DFT results

Calculations on a single Mo adatom on Pt(111) under 3% of biaxial compression with r2SCAN+rVV10 (remark: functionals disagree on its spin) yield a shortest distance to an Pt atom at the transition state of the lowest-barrier hop of 2.43 angstrom, a hTS of the easiest hop (zero at the clean surface's outermost atom) of 1.91 angstrom, a Bader charge at the saddle point for the most favorable hop of 0.96 e and a magnitude of the adatom's Hirshfeld spin moment at the transition state of the lowest-barrier hop of 2.49 Bohr magnetons.